Computed values

| formula | method | remark | migration barrier of the pair of substitutional Ag and a vacancy on Cu sites [eV] |
|---|---|---|---|
| silver diffusing through bulk copper | rev-vdW-DF2 | the same calculation in r2SCAN missed its lab check | 0.72 |